First-principles data

C2 K1 Te2 Th2 in C2/m by r2SCAN+rVV10 => formation energy from the elements -1.05 eV atom⁻¹
Cu1 Ir1 O2 in R-3m by DFT-r2SCAN => formation energy from the elements -0.56 eV atom⁻¹
antiperovskite Tb3AlC by DFT-r2SCAN => formation energy from the elements -0.51 eV atom⁻¹
Ca3Mg2Sb2Te2 in R-3m by DFT-r2SCAN => formation energy from the elements -1.35 eV atom⁻¹
Ni1 P1 Zr1 in P6_3/mmc by DFT-r2SCAN => formation energy from the elements -1.25 eV atom⁻¹
F1 S1 Sc1 in I4/m by DFT-r2SCAN => formation energy from the elements -2.97 eV atom⁻¹
Nb3Cl7 in I4/m by r2SCAN+rVV10 => formation energy from the elements -1.54 eV atom⁻¹
β-CoGa by DFT-r2SCAN => formation energy from the elements -0.19 eV atom⁻¹; vs experimental value: formation enthalpy = -71 kJ/mol (B2)
Ba5 O11 W2 in C2/m by r2SCAN+rVV10 => formation energy from the elements -2.99 eV atom⁻¹
Bi1 Hg1 K1 in P6_3/mmc by r2SCAN+rVV10 => formation energy from the elements -0.36 eV atom⁻¹
Ga1 Re1 W1 in P4/nmm by DFT-r2SCAN => formation energy from the elements -0.07 eV atom⁻¹
ZnAl2Se2S2 in P-4m2 by r2SCAN+rVV10 => formation energy from the elements -0.94 eV atom⁻¹
La3 Sb1 Se3 in Cc by r2SCAN+rVV10 => formation energy from the elements -2.11 eV atom⁻¹
Ca1 F6 Rh1 in R-3 by DFT-r2SCAN => formation energy from the elements -2.67 eV atom⁻¹
Ba2Rh3Pt in R-3m by DFT-r2SCAN => formation energy from the elements -0.36 eV atom⁻¹
Cs1 H1 O1 in Pnma by DFT-r2SCAN => formation energy from the elements -1.38 eV atom⁻¹; vs experimental value: Cs1 H1 O1 (α): formation enthalpy = -416.7 kJ/mol (298 K)